Task: estimate the r²SCAN result for an O atom (bonded to 2 In and 1 Ga; 2.82 Å from the defect) at an O vacancy (charge 0; the missing O was bonded to 2 In and 1 Ga; nearest metals Ga at 1.4 Å, In at 1.7 Å, In at 2.3 Å, Ga at 3.3 Å and Zn at 3.8 Å) in amorphous InGaZnO<sub>4</sub> with a low mass density of 4.75 g cm⁻³ (remark: such values missed their lab check; a learned potential made the glass).
Answer: ¹⁷O NMR quadrupolar coupling parameter C_Q 5.20 MHz and EFG asymmetry parameter η 0.23